crystal, space group, system, functional, calculated band gap [eV]
SmPt₂Ge₂, P4/nmm, -, DFT (PBEsol), 0.00
InSbS₄, P2/m, "2D form, 2 layers", hybrid DFT (HSE06), 1.20
HfZr₂Cr₂N₅, C2/m, -, hybrid DFT (HSE06), 0.00
RbNa₂ReO₄, I-4, -, revPBE0, 3.88
RuIr, P-6m2, "(11-20)-oriented surface, 5.4 Å film", DFT (PBEsol), 0.00
TiRuAgAl, I-4m2, "(100)-oriented surface, 3.7 Å film", HSEsol, 0.00
Nb₂CSe₂, P-3m1, "2D form, 1 layer", HSEsol, 0.00
BaAg₂Te₂, Pnma, -, HISS, 1.81
HfInSe2, R3m, "(11-20) surface, 7.2 Å film", hybrid DFT (HSE06), 0.00
V4W5, C2/m, "(001) surface, 13.0 Å film", hybrid DFT (HSE06), 0.00
LaAgO, P4/nmm, -, hybrid DFT (HSE06), 0.00
W2S3Te, C2/m, -, HISS, 1.23